Simulation summary

We ran DFT (r2SCAN) on Cd4SeS2Te (space group Pm) and found that its electron effective mass is 0.12 electron masses.

When LuIn4GaN6 (space group C2/m) is calculated with DFT (r2SCAN), the electron effective mass is 0.10 electron masses.